| Crystal | Space group | System | Method | Remark | Result | experimental value |
|---|---|---|---|---|---|---|
| LiCdC12 | P6/mmm | indium atom occupying a cadmium lattice site (InCd), 1 of 4 replaced | MACE-MPA-0 (machine-learned potential) | - | substitutional energy 0.18 eV | - |
| NaBiS2 | R-3m | (11-20) surface, 4.1 Å film | optB88-vdW | - | ionization energy 4.85 eV | - |
| CoPtSi2 | Pmc21 | (010) slab, thickness t = 17.7 Å | r²SCAN | - | theoretical electronic band gap 0.00 eV | - |
| cubic Ag2O | Pn-3m | (111) surface, 5.4 Å film | WC | - | surface energy 0.68 J/m^2 | - |
| MnP-type PdSi | Pnma | (100) surface, 11.1 Å film | GGA-PBEsol | - | surface energy 1.81 J/m^2 | - |
| Na4SSe | P4/mmm | (101) surface, 3.8 Å film | LAK | doubtful: it includes the strain energy of another functional's geometry | surface energy 0.31 J/m^2 | - |
| Mo3SeS5 | Cm | nanosheet, thickness of 2 layers | vdW-DF-cx | doubtful | EA 4.07 eV | - |
| B2 CoFe | Pm-3m | (110) slab, thickness t = 11.9 Å | GGA-PBEsol | doubtful | spin polarization P close to the Fermi level -59.58 % | - |
| SnSi2GeO8 | C2 | - | GGA-PBEsol | - | harmonic average of the effective mass of holes over crystal directions 3.415 m₀; isotropic shear modulus μ (Hill approximation) 21.75 GPa; VRH-averaged elastic modulus E 43.06 GPa; highest Γ-point phonon frequency of the simulation cell 1070 1/cm; mixing energy relative to SnSi3O8 and SnGe3O8 in the C2 structure 10.35 meV per atom | - |
| Y2AlSnGe2 | C2/m | - | PET-MAD-S 1.6 (machine-learned potential) | without LO-TO splitting | highest optical phonon frequency at Γ 256 1/cm | - |
| MgNb2O6 | P-421m | Ir substituting for Nb (site 1 of 2), 1 in 8 | optB86b-vdW | - | net spin magnetisation per cell 2.001 μB; largest local spin magnetic moment μ_spin 1.004 μB | - |
| WMoC | P21212 | - | r²SCAN | - | a-axis lattice constant 4.723 Å; lattice parameter b 5.206 Å; lattice constant c 6.064 Å | - |
| HfSiO4 | F-43m | (110) slab, thickness t = 5.8 Å | HSE06@PBE | - | ionization energy 9.01 eV | - |
| CaMnCoP2 | I-4m2 | (100) surface, 7.6 Å film | GGA-PBEsol | doubtful | surface energy 2.03 J/m^2 | - |
| HfTaSi2 | R-3m | neutral tantalum-on-hafnium antisite (TaHf), pure-element reservoirs, 28-atom supercell | GGA-PBE | doubtful: it includes the strain energy of another functional's geometry | formation energy 1.08 eV | - |
| GaAl2PAs2 | Imm2 | - | GGA-PBE | - | theoretical electronic band gap 1.48 eV | - |
| merenskyite (PdTe2) | - | (11-20) slab, thickness t = 10.1 Å | r²SCAN | - | DOS within ~0.2 eV of EF 0.460 states/eV per atom | - |
| ordered Cd0.5Zn0.5Te | P3m1 | - | GGA-PBEsol | - | atomic volume 31.0 Å3/atom | - |
| ordered HfSe1.5S0.5 | - | nanosheet | optB88-vdW | doubtful | ionization energy 6.01 eV | - |
| ZrSnS2TeSe | - | nanosheet | r²SCAN | doubtful: it includes the strain energy of another functional's geometry | E_mix (reference: ZrSnS2Se2 and ZrSnS2Te2 sheets of the same type) 9.122 meV per atom | - |
| InAlO3 | C2/m | - | GGA-PBEsol | - | a-axis lattice constant 12.83 Å; lattice parameter b 3.168 Å; lattice constant c 5.912 Å; mass density 5.350 g/cm3; average nearest-neighbor distance ⟨dNN⟩ 1.842 Å; β (conventional cell) 101.2 ° | - |
| CuRu3 | Pm-3m | - | r²SCAN | doubtful: it includes the strain energy of another functional's geometry | enthalpy of formation 0.34 eV per atom | - |
| CaZrSb2 | R-3m | (11-20) surface, 8.4 Å film | GGA-PBE | doubtful: the gap is so narrow that the bands may be crossed or inverted | theoretical direct band gap 0.090 eV | - |
| hexagonal GaS | - | lead atom occupying a gallium lattice site (PbGa), +1% (0001) epitaxial strain, dopant fraction 1/16 | PET-OMat-S (machine-learned potential) | doubtful: it includes the strain energy of another functional's geometry | substitutional energy 1.85 eV | - |
| CoCu2Al3 | P4/mmm | neutral cobalt-on-aluminum antisite (CoAl) (next to 6 Al and 8 Cu), calculated in a cell of 24 atoms | DFT-LDA | - | DOS within ~0.4 eV of EF 0.431 states/eV per atom; spin polarization P close to the Fermi level -2.81 %; net spin magnetisation per cell 1.66 μB; largest local spin magnetic moment μ_spin 0.427 μB | - |
| MnPtSb | F-43m | (110) surface, 4.3 Å film | GGA-PBEsol | - | net magnetic moment μ 1.37 μB/atom | - |
| AuGa | - | slab model of the (001) surface, thickness ≈ 13 Å | revPBE | - | DOS within ~0.2 eV of EF 0.343 states/eV per atom | - |
| CsYHgSe3 | Cmcm | (110) surface, 12.2 Å film | r²SCAN | - | theoretical direct band gap 2.338 eV | bulk CsYHgSe3 (orthorhombic, Cmcm): band gap 2.54 eV (single crystal, (001) face, measured on (001) crystal face) |
| Pd2AuSn2 | P3m1 | (11-20) slab, thickness t = 4.4 Å | WC | - | vacuum work function 4.56 eV | - |
| Fe4Co | R-3m | (10-11) surface, 4.2 Å film | GGA-PBE | doubtful: it includes the strain energy of another functional's geometry | surface energy 3.49 J/m^2 | - |
| rutile NiF2 | P42/mnm | neutral F vacancy, 24-atom cell, Ni-rich | GGA-PBEsol | - | formation energy 1.78 eV | - |
| Bi2Sb4Te9 | - | neutral tellurium vacancy defect (VTe) (site 8 of 9) in a sheet, calculated in a cell of 30 atoms | LAK | doubtful | ionization energy 4.92 eV | - |